PBEsol gives Mn₅CoPt₂ in I4/mmm (remark: doubtful) a formation energy of -0.13 eV/atom. PBEsol gives MgCd₂S₂Se in I4̄m2 a mean electron effective mass of 0.14 m_e. PBEsol gives Ir₂PtNi in I4̄m2 (under biaxial strain of -0.75% in the (001) plane) a volume of 13.3 Å³/atom. r²SCAN predicts that MoV₂N in P4/nmm has a density of states within about 0.2 eV of the Fermi level of 0.611 states/eV per atom. LDA gives LiAuH₂ in R3̄m a volume of 9.7 Å³/atom. r²SCAN gives zircon-type hafnium silicate (uniaxial strain ε = -3% along [110]) a mean transverse strain of 1.098 %. PBEsol predicts that Zr₃RhCu₂Al₃ in P6̄2m has a density of states within about 0.2 eV of the Fermi level of 0.804 states/eV per atom, a shear modulus (Hill average) of 68.08 GPa, a Young's modulus (Hill average) of 175.9 GPa, an elastic constant C11 of 220.0 GPa, an elastic constant C12 of 87.11 GPa and an elastic constant C13 of 116.8 GPa. PBEsol gives VCoSi in F4̄3m (remark: without LO-TO splitting) a highest zone-center phonon frequency of 374 cm-1. optPBE-vdW predicts that MgAgIn in F4̄3m has a density of states within about 0.2 eV of the Fermi level of 0.422 states/eV per atom, a mean Fermi velocity of 10.48 10⁵ m/s, a shear modulus (Hill average) of 13.18 GPa, a Young's modulus (Hill average) of 36.20 GPa, an elastic constant C11 of 63.30 GPa and an elastic constant C12 of 39.93 GPa. r²SCAN predicts that InFeF6 in P-1 (-1% uniaxial strain along [11-20]) has a volume of 13.5 Å³/atom. PBE0 predicts that Sr₃As₂O₈ in R3̄m has a theoretical band gap of 6.87 eV. PBEsol predicts that CaNiGeSi2 in I4mm has an elastic constant C33 of 176.8 GPa, an elastic constant C44 of 59.43 GPa, a Drude plasma energy (mean over directions) of 4.573 eV, a Drude plasma energy (in the basal plane) of 4.952 eV, a Drude plasma energy (along c) of 3.700 eV and a resistivity times mean free path, ρλ (mean over directions) of 16.63 10⁻¹⁶ Ω m². PET-OMat-S (machine-learned potential) predicts that Ag₂In₂SeS₃ in Pm has a bulk modulus of 34 GPa. r²SCAN predicts that chalcopyrite zinc silicon phosphide in I4̄2d (uniaxial strain ε = -3% along [110]) has a mean transverse strain of 0.678 %. PBEsol gives WNi₃ in Pm3̄m a formation energy of 0.10 eV/atom. HSE03 gives Cu₂IrAg in P4/mmm a density of states within about 0.2 eV of the Fermi level of 0.471 states/eV per atom.